DFT results

## C10H6Cl2N2S2 (space group P-1)
r²SCAN+rVV10 results
Bader volume averaged over C sites: 8.9 Å3
Bader volume averaged over H sites: 5.8 Å3
Bader volume averaged over N sites: 16.3 Å3
Bader volume averaged over S sites: 25.5 Å3
Bader volume averaged over Cl sites: 29.2 Å3

## Ag₄Ge₃InSr₂ (space group P4̄m2)
r²SCAN results
imaginary part of the interband dielectric function at 0.5 eV: 82
imaginary part of the interband dielectric function at 0.75 eV: 41
imaginary part of the interband dielectric function at 1 eV: 24
imaginary part of the interband dielectric function at 1.25 eV: 21
imaginary part of the interband dielectric function at 1.5 eV: 15
imaginary part of the interband dielectric function at 2 eV: 7.6